bare tetragonal SrTiO3(001), TiO2-ended, etch step *OH + *OH → *O + H2O(g) (H2O forming from OH and a neighbouring OH; once the site has reacted with 2 HBr), 1.21 nm² cell by r2SCAN+rVV10 -> Bader charge of the reacting H atom at the transition state 0.62 e
hydroxylated monoclinic HfO2(001), with 7.6 bridging OH per nm², reaction O-H* + GaMe3 → O-GaMe2* + CH4 (first ligand exchange), 1.06 nm² cell by r2SCAN+rVV10 (remark: charges from the smooth valence density) -> Bader charge of the reacting H atom at the transition state 0.43 e, Bader charge of the reacting Ga atom at the transition state 1.43 e, Bader charge of the reacting C atom at the transition state -0.42 e